Computed values

PBEsol predicts that Cs2BaClI3 (Immm) (remark: doubtful) has a hole effective mass (harmonic mean over directions) of 2.054 m_0.

r2SCAN+D3(BJ) gives C2N2Te2 (P212121) (remark: doubtful) a hole effective mass (harmonic mean over directions) of 2.872 m_0.

PET-MAD-S 1.6 (machine-learned potential) gives Y₃O₄At (P4/mmm, #123) an elastic stiffness constant C44 of 19.01 GPa, a Poisson's ratio (Voigt–Reuss–Hill average) of 0.250, a polycrystalline longitudinal elastic wave velocity v_l of 4.531 km s⁻¹, a speed of sound (shear waves, polycrystal) of 2.616 km s⁻¹ and a Debye temperature from elastic constants of 327.8 K.

vdW-DF3-opt2 gives Pb₄Sn₅Si₃ (P3m1, #156) (at 2 GPa) an average DOS within approximately ±0.4 eV of the Fermi level of 0.231 states/eV per atom.

PET-OMAD-S (machine-learned potential) gives Ga₃Ag₄InSr₂ (P4̄m2, #115) a polycrystalline shear modulus in the Voigt-Reuss-Hill approximation of 19.39 GPa, a Young's modulus (Voigt–Reuss–Hill average) of 52.51 GPa, an elastic stiffness constant C11 of 85.55 GPa, an elastic stiffness constant C12 of 32.99 GPa, an elastic stiffness constant C13 of 56.80 GPa and an elastic stiffness constant C33 of 82.18 GPa.

TASK gives Co6PtGe4 (P3m1) (-3% biaxial strain in the (0001) plane) an average DOS within approximately ±0.4 eV of the Fermi level of 0.747 states/eV per atom, a spin polarisation of the electronic states near the Fermi level of -55.21 % and a max. atomic spin moment m_s of 1.922 μB.

PET-OMat-S (machine-learned potential) gives GaAl₂CuV₂ (I4/mmm, #139) a ΔE_f of -0.2 eV/atom.

SevenNet-0 (machine-learned potential) gives AlNiPdHf (P6₃mc, #186) a ΔE_f of -0.7 eV/atom.

RPA@PBEsol gives CoW₂B₂ (P4/mbm, #127) (remark: doubtful: it includes the strain energy of another functional's geometry) a ΔE_f of -0.3 eV/atom.

PBEsol predicts that Zn₃HgSe₄ (I4̄2m, #121) has a V/N of 24 A^3/atom.

r2SCAN+SOC predicts that Sb₄SeS₂ (R3̄m, #166) (remark: doubtful: the gap is so narrow that the bands may be crossed or inverted) has a calculated minimum direct band gap of 0.096 eV.

r²SCAN predicts that SnGe₂SiO₈ (Cmmm, #65) (+0.8% uniaxial strain along [010]) has a hole effective mass (harmonic mean over directions) of 1.435 m_0, a strain energy E_s of 0.726 meV per atom and a uniaxial stress (tension positive) of 3.560 GPa.

r2SCAN0 gives PbGeS₂O₈ (R3̄m, #166) a calculated energy gap of 5.3 eV.

OFR2 predicts that InTlTe (C2/m, #12) (on the lattice of TlInSe) has an average DOS within approximately ±0.2 eV of the Fermi level of 0.277 states/eV per atom.

PBEsol predicts that AlRh₂Ta (P4/mmm, #123) (-1% uniaxial strain along [110]) has an average DOS within approximately ±0.2 eV of the Fermi level of 0.494 states/eV per atom, a ⟨v_F⟩ of 6.038 10⁵ m/s, a strain energy E_s of 1.019 meV per atom and a uniaxial stress (tension positive) of -2.429 GPa.

PBEsol predicts that CdPb₂SeTe₂ (I4/mmm, #139) has a V/N of 30 A^3/atom.

LAK gives magnesium scandium selenide (I4̄, #82) a hole effective mass (harmonic mean over directions) of 3.425 m_0.

HSE06 predicts that CdHg₅S₃Se₃ (P3m1, #156) (on the lattice of Hg5ZnS3Se3) has a calculated minimum direct band gap of 0.256 eV.

LDA gives cubic perovskite cesium manganese chloride (-1.5% biaxial strain in the (001) plane) a max. atomic spin moment m_s of 4.381 μB.

r2SCAN+D3(BJ) predicts that Mo₃TiS₂Se₆ (P3m1, #156) has an a of 3.306 Å, a unit-cell edge length c of 25.48 Å, a mass per unit volume of 6.014 g/cm³ and a ⟨d_NN⟩ of 2.492 Å.

PBEsol+DMFT gives LaVNO (P4/mmm) a long-time d-shell moment in the paramagnet (maximum over sites) of 2.885 μB and a max. instantaneous d moment of 2.970 μB.

r2SCAN+rVV10 predicts that TaWMo2Se8 (P-6m2) (-3% biaxial strain in the (0001) plane) has an average DOS within approximately ±0.4 eV of the Fermi level of 0.229 states/eV per atom, a strain energy E_s of 28.88 meV per atom and an average in-plane stress (tensile positive) of -7.552 GPa.

SevenNet-0 (machine-learned potential) predicts that Ta₃NaRb₂Se₉ (P3̄m1, #164) has a lowest zone-center optical phonon frequency (negative if imaginary) of -95.92 cm^-1.

HSE06 predicts that ZnGeH₆ (R3̄, #148) has an average DOS within approximately ±0.2 eV of the Fermi level of 0.089 states/eV per atom.